{"formula": "gaseous cyclopentanone", "xc": "G0W0@ωB97X-D3(BJ)//ωB97X-D3(BJ)", "binding energy of occupied level 13 counted down from the HOMO, degenerate levels counted once [eV]": 19.8}
{"formula": "polar orthorhombic HfO2 (No. 29) with 3.12% of the anions replaced by N and 1.56% of the O sites vacant to balance charge", "case": "constrained to polar-phase (111) (ε_biaxial = -2%), own most stable orientation, Hf32O61N2 per cell", "xc": "r2SCAN+rVV10", "effective coordination number (ECN) of Hf": 6.7, "average bond length lav of Hf [Å]": 2.118, "effective coordination number (ECN) of O": 3.4, "average bond length lav of O [Å]": 2.117, "effective coordination number (ECN) of N": 3.9, "average bond length lav of N [Å]": 2.112}
{"formula": "α-Al2O3", "sg": "R-3c", "case": "C on O's site next to a vacancy of O, charge -1, C1 symmetry, local vibrational mode: the 2nd highest of 2", "xc": "DFT-r2SCAN", "remark": "its lab check passed, but had no case like this; may lie within the host's longitudinal optical band", "harmonic isotope shift ν(¹³C) − ν(¹²C) for substitution of the defect C atom [1/cm]": -23.2}
{"formula": "formation of IrH(Me-amd)(OH)(CO)2 from Ir(Me-amd)(CO)2 and H2O by gas-phase oxidative addition", "case": "Me-amd: N,N'-dimethylacetamidinate", "xc": "r2SCAN-D4//ωB97X-D3(BJ)", "remark": "the same calculation in ωB97M-V missed its lab check on activation energies", "enthalpy of activation at 298 K (singlet pathway, from separated reactants) [kJ/mol]": 127.5}
{"formula": "amorphous Ga-Zn-O with Ga:Zn = 1:2", "case": "O atom (bonded to 1 Ga and 3 Zn; 3.81 Å from the defect) at an O vacancy holding one H (charge +1; as H on metal; the missing O was bonded to 1 Ga and 3 Zn; nearest metals Zn at 1.7 Å, Zn at 2.3 Å, Zn at 2.5 Å, Zn at 2.6 Å and Ga at 3.3 Å)", "xc": "DFT-r2SCAN", "remark": "such values missed their lab check; a learned potential made the glass; includes a lasting rearrangement of the glass", "C_Q(¹⁷O) [MHz]": -2.39, "ηQ": 0.15}
{"formula": "TiSi2", "sg": "Cmcm", "case": "Ag on Si's site, the lowest of the inequivalent sites, rich limits set by the pure elements or spontaneous vacancies, ignoring other compounds", "xc": "DFT-r2SCAN", "remark": "not checked against measurements", "Ag impurity formation energy in the Ti-rich limit, referenced to bulk Ag [eV]": 0.14, "Ag impurity formation energy in the Si-rich limit, referenced to bulk Ag [eV]": 0.85}
{"formula": "amorphous phase of In-Ga-Zn-O with 1:3:6 cation stoichiometry", "case": "O atom (bonded to 1 In, 1 Ga and 2 Zn; 2.70 Å from the defect) at an O vacancy with one H 2.4 Å away (charge -1; as H on metal; the missing O was bonded to 2 In, 1 Ga and 1 Zn; the metals nearest to the vacant site are In at 1.7 Å, Ga at 1.9 Å, Zn at 2.3 Å, In at 2.6 Å and Zn at 3.4 Å)", "xc": "DFT-r2SCAN", "remark": "not checked against measurements; a learned potential made the glass; it may ionize in a larger cell; metals trap two of the electrons, and in HSE06 such forms are almost never as stable as charge +1; without the cell's charged background, about 0.2 eV higher per unit of positive charge; with the core hole its sign may differ", "O 1s binding energy shift without final-state effects, relative to the O average in the defect-free film [eV]": -0.19, "initial-state chemical shift of the O 1s XPS binding energy from the same atom's defect-free value [eV]": 0.18}
{"formula": "the reaction Hf(Cp)* → Hf(cyclo[CCHCHCHCH])* + H* on Hf/N-terminated HfN(100)", "xc": "rev-vdW-DF2", "remark": "this method missed its lab check", "activation energy from the adsorbed reactant [eV]": 1.20}